DFT-HSE06 predicts that N on O's site in amorphous InGaZnO4 (cooled at 3 K/ps) (at an O site originally bonded to Ga at 1.85 Å, Zn at 2.03 Å, Zn at 2.07 Å, Zn at 2.09 Å, Fermi level at the conduction band minimum, against ½N2 and ½O2) (remark: a learned potential made the glass; not checked against measurements, and a related check on crystals missed; a single hole may be bound too weakly; one site in one model; includes a lasting rearrangement of the glass) has a formation energy (charge 0) of 4.69 eV.
binary-encounter-Bethe (BEB) theory on Hartree-Fock orbitals with an ωB97M-V threshold gives gaseous CH (name: methylidyne) a peak total electron-impact ionization cross section of 2.53 Å².
DFT (LDA) predicts that the polar Pca2₁ phase of HfO₂ with 3.12 cat.% Mg and compensating vacancies on 1.56% of O sites ((001)-oriented film at 0% biaxial strain, single Hf₃₁MgO₆₃ special quasirandom structure, lowest unconstrained polarization-switching path found for 32 formula units) (remark: not checked against measurements; the path passes a structure below both polar states) has a switching barrier of 33.2 meV per formula unit.
rev-vdW-DF2 predicts that Ru(CO) on Ru(101̄5) has a net Bader charge on the adsorbate of -0.33 e, a work function change on adsorption (one adsorbate per 1.35 nm²) of 0.28 eV and a highest harmonic wavenumber of the adsorbate of 1729 cm-1.
ωB97X-D3(BJ) predicts that gaseous MoCl(CO)2⁺ (triplet, cation of: dicarbonylchloromolybdenum) (remark: a ground state's spin is unsure) has a Mo-Cl distance of 2.190 Å, a Mo-C distance (center to ligand) of 2.011 Å, a C-Mo-C angle of 89 degrees and a C-Mo-Cl angle of 98 degrees.
binary-encounter-Bethe (BEB) theory on Hartree-Fock orbitals with an ωB97M-V threshold gives gaseous Zr(OEt) (name: ethoxozirconium) (remark: not checked against measurements; Hartree-Fock's electronic state may differ from DFT's) a peak total electron-impact ionization cross section of 12.7 Å² and an electron energy at the peak of the ionization cross section of 64 eV.
ωB97M-V//ωB97X-D3(BJ) gives gaseous Ru(CO)4(NCMe) (name: (acetonitrile)tetracarbonylruthenium) a change in the cation's energy on relaxing from the neutral's geometry of -1.08 eV.
rev-vdW-DF2//r²SCAN+rVV10 predicts that the reaction butanal → C4H8O* (in which its C bonds to the surface's N) on clean TiN(100) (in-plane cell area 1.16 nm²) (remark: r2SCAN+rVV10 missed its lab check on barriers; the path was followed in a higher electronic state) has an activation barrier (from the adsorbed state) of 0.59 eV and a transition-state energy (relative to the separated reactants) of -0.60 eV.
ωB97M-V/SMD//B3LYP-D4 with 12 explicit outer waters gives aqueous [TeCl6]²⁻ (octahedral, singlet) a total intrinsic atomic orbital charge on the outer waters of -0.30 e.
transition-state theory on HSE06-D3(BJ)//r²SCAN+rVV10 predicts that the reaction [C4H10O3P]* + Ru(tmm)(CO)3 → [C4H10O3P]Ru(tmm)(CO)2* + CO (Ru(tmm)(CO)3 = tricarbonyl(trimethylenemethane)ruthenium) at a full inhibitor layer of butylphosphonic acid (bound by BuPO3H2 + OH* → PC4H10O3* + H2O; 3.4 per nm²) on amorphous SiO2 with 4.1 OH per nm² (1.45 nm² cell, gas at 10 Pa) (remark: not checked against measurements; one patch of a glass that a learned potential made; the slab has a lower form; with estimated vibrations) has a Arrhenius activation energy of desorption of the gaseous product (250 °C) of 0.33 eV and a log10 of the rate constant of desorption of the gaseous product in s⁻¹ (250 °C) of 12.0.
optB88-vdW//rev-vdW-DF2 predicts that the reaction cyclo[CH2CHCHCHCHCH]* → C6H6* + H* on Al-terminated Al3Ti(110) (remark: the same calculation in rev-vdW-DF2 missed its lab check) has an activation barrier from the adsorbed reactant of 0.80 eV.
LAK ΔSCF on r²SCAN geometries gives a Ga atom (neighbours O at 1.81, 1.82, 1.85 and 1.89 Å; nearest metal Zn at 2.84 Å) in amorphous 1:1:2 indium-gallium-zinc oxide (quenched sample no. 2, free of defects) (remark: not checked against measurements; a learned potential made the glass) a core-level Ga 2p binding-energy shift (relative to its element's mean in the defect-free film) of 0.10 eV.
DFT-PBEsol predicts that wurtzite GaN with Nd on 4.17% of the cation sites (stress-free, one quasi-random Ga46Nd2N48 cell) (remark: not checked against measurements) has a lattice constant a of 3.212 Å and a lattice constant c of 5.221 Å.
a collision-limit estimate on CCSD(T)//PBE0-D3(BJ) predicts that the gas-phase reaction BMe2Br → BMeBr + Me (remark: not checked against measurements) has a log10 of an upper bound on the high-pressure rate constant in s⁻¹ (200 °C) of -29.1, a log10 of an upper bound on the high-pressure rate constant in s⁻¹ (300 °C) of -20.8 and a log10 of an upper bound on the high-pressure rate constant in s⁻¹ (400 °C) of -14.9.
ωB97M-V/SMD//B3LYP-D4 gives the third transition state in the aqueous cleavage of the Si-O bond of SiF2-O in the ring SiF2O(SiH2O)4 (a cluster model of SiO2) by HF2⁻ (3 further explicit waters, etchant at 1 mol/L, associative path; at this point: H transfer) a Si-O Wiberg bond order (bond to the leaving group) of 0.42, an intrinsic atomic orbital charge on the central Si of 1.95 e and an intrinsic atomic orbital charge on the leaving O of -0.90 e.
DFT-PBEsol gives a silicon adatom on titanium (0001) (remark: not checked against measurements; the program warned about an electronic state) an adsorption energy from the free atom (negative if bound) of -5.483 eV.
HSE06 on r²SCAN geometries predicts that an O atom (bonded to 2 Ga and 1 Zn; 2.93 Å from the defect) at interstitial H (charge -1; as H on metal; nearest metals Ga at 1.6 Å, Ga at 2.5 Å, Ga at 2.8 Å, Ga at 3.0 Å and Ga at 3.3 Å) in amorphous Ga-Zn-O with Ga:Zn = 5:1 (remark: such values missed their lab check; a learned potential made the glass; usually not the lowest form at this charge) has a quadrupole coupling C_Q of ¹⁷O of 4.25 MHz.
r²SCAN+rVV10//rev-vdW-DF2 predicts that ZrI4 adsorbed on Si-terminated ZrSi2(021) (axes c < a < b) (remark: the same calculation in rev-vdW-DF2 missed its lab check on binding energies; some starts fell apart, so it may be short-lived) has a harmonic free energy of adsorption at 10 Pa (200 °C) of -0.95 eV, a harmonic free energy of adsorption at 10 Pa (300 °C) of -0.67 eV and a harmonic free energy of adsorption at 10 Pa (400 °C) of -0.40 eV.
ωB97M-V//PBE0-D3(BJ) predicts that the gas-phase reaction MgCl(NHMe) → MgCl + NHMe (remark: not checked against measurements) has a bond dissociation enthalpy at 298 K of 310.2 kJ/mol, a Gibbs energy of reaction at 298 K and 1 bar of 266 kJ/mol, a Gibbs energy of reaction at 500 K and 1 bar of 235 kJ/mol and a Gibbs energy of reaction at 700 K and 1 bar of 204 kJ/mol.
DFT-r2SCAN predicts that an O atom (bonded to 3 Ga at 1.82 to 1.96 Å) in non-crystalline Ga₂O₃ (quenched sample no. 3, free of defects) (remark: such values missed their lab check; a learned potential made the glass) has a quadrupole coupling C_Q of ¹⁷O of 4.92 MHz and a field-gradient asymmetry η of 0.54.
DFT-PBEsol predicts that a single Au adatom on bare WC(0001), ending in W (unreacted with the surface) (remark: the same calculation in r2SCAN+rVV10 missed its lab check) has a binding energy against the free atom (positive if bound) of 4.05 eV.
CCSD(T)//ωB97X-D3(BJ) predicts that cleavage of the AlI₂–Br bond in gas-phase AlBrI₂ (remark: not checked against measurements) has a bond dissociation energy at 0 K of 4.12 eV.
ωB97M-V//PBE0-D3(BJ) gives the gas-phase reaction TaF4(OH) → TaF3(OH) + F a bond dissociation enthalpy at 298 K of 577.2 kJ/mol, a Gibbs energy of reaction at 298 K and 1 bar of 534 kJ/mol, a Gibbs energy of reaction at 500 K and 1 bar of 503 kJ/mol and a Gibbs energy of reaction at 700 K and 1 bar of 473 kJ/mol.
scalar-relativistic LDA gives an isolated S⁰–Tl⁰ atom pair (lowest-energy electronic solution found, head-on encounter, energy as ECM) (remark: not checked against measurements) a distance of closest approach (at 300 eV) of 0.845 Å, a distance of closest approach (at 1000 eV) of 0.608 Å and a distance of closest approach (at 3000 eV) of 0.4251 Å.
RPBE on r²SCAN+rVV10 geometries gives a short-circuited Pt(111)/wurtzite Al₀.₆₇Sc₀.₃₃N(0001)/Pt(111) capacitor (tFE = 10 cation layers, ordered alloy (minority-cation zigzag chains), Pt (fcc) strained to the FE, abrupt interfaces, single domain) (remark: the same calculation in HSE06 missed its lab check) an electron barrier (interface that the polarization points away from) of 1.67 eV, an electron barrier (interface that the polarization points toward) of 1.96 eV, a hole barrier (interface that the polarization points away from) of 1.32 eV and a hole barrier (interface that the polarization points toward) of 1.02 eV.
DFT-r2SCAN gives wurtzite AlN with Mg on 4.17% of the cation sites and Zr on 4.17% of the cation sites (stress-free, one quasi-random Al44Mg2Zr2N48 cell) (remark: the same calculation in r2SCAN+rVV10 missed its lab check) an optical permittivity perpendicular to c of 4.35 and an optical permittivity along c of 4.56.
DFT-r2SCAN gives an H atom (neighbours Zn at 1.64 Å (which has 4 O), In at 1.85 Å (5 O), Zn at 2.09 Å (3 O); nearest O at 2.66 and 2.68 Å; H at 2.23 Å) at an O vacancy holding two H (charge 0; as two H on metals; the missing O was bonded to 1 In and 3 Zn; nearest metals Zn at 1.9 Å, Zn at 1.9 Å, In at 2.1 Å, Zn at 2.2 Å and In at 3.6 Å) in amorphous 5:1:6 indium-gallium-zinc oxide (remark: such values missed their lab check, which had only other elements; a learned potential made the glass) a quadrupole coupling C_Q of ²H of 0.072 MHz and a field-gradient asymmetry η of 0.46.
r²SCAN + harmonic transition-state theory gives a Si dangling bond (backed by three Si, a centre of the Pb family) near the interface of SiO₂/Si(001) interface (model 2) (1.2 Å into the Si from interface 2, total charge 0, reaction: Si-H + H2O → Si-OH + H2) (remark: one path at one site in one model; a route with other bond changes is lower; only H's modes are counted; no tunnelling; not checked against measurements) a kinetic isotope effect on the forward rate, hydrogen over deuterium (at 125 °C) of 4.3, a kinetic isotope effect on the forward rate, hydrogen over deuterium (at 400 °C) of 2.6, a kinetic isotope effect on the reverse rate, hydrogen over deuterium (at 125 °C) of 2.2 and a kinetic isotope effect on the reverse rate, hydrogen over deuterium (at 400 °C) of 2.1.
DFT-HSE06 gives NiRhP in No. 129 (geometry optimized at the r²SCAN level) a product ρλ of resistivity and mean free path (constant mean free path, along a) of 34.5 ×10⁻¹⁶ Ω m², a product ρλ of resistivity and mean free path (constant mean free path, along c) of 35.9 ×10⁻¹⁶ Ω m² and a product ρλ of resistivity and mean free path (constant mean free path, from the conductivity's mean over directions) of 35.0 ×10⁻¹⁶ Ω m².
HSE06 on r²SCAN geometries predicts that Ca replacing Al at the I2 fault, (0001) plane, in AlN in No. 186 (charge state -1) (remark: not checked against measurements) has a segregation energy (on the site nearest the fault plane, negative if bound, from the side of the polar fault on which the guest's energy is lower) of 0.328 eV and a segregation energy (on the lowest site near the fault, negative if bound, from the side of the polar fault on which the guest's energy is lower) of 0.194 eV.
r²SCAN on r²SCAN+rVV10 geometries predicts that an O atom (bonded to H and C, and to Ru of the surface) of intact adsorbed iPrOH on clean RuAl(110) (adsorption density 1.00 nm⁻²) has a Bader charge of O (ground state) of -1.19 e, a Bader charge of O (with the core hole, counting its charge) of -0.84 e and an adsorbate's gain of Bader electrons with the core hole (which overstates the charge transfer) of 0.41.
HSE06-D3(BJ)//r²SCAN+rVV10 gives the reaction SiH3* → SiH* + H2(g) (elimination from an adsorbed fragment; the group's H leaves with one of its own H atoms) at the two atoms of one dimer (Ge-SiH3 and Ge-H) on otherwise H-saturated Ge(001)(2×1) (in-plane supercell area 2.56 nm²) (remark: not checked against measurements) a reaction energy (to the separated products) of 2.02 eV, a reaction energy (to the adsorbed products, before desorption) of 1.95 eV and a desorption energy of the gaseous product of 0.07 eV.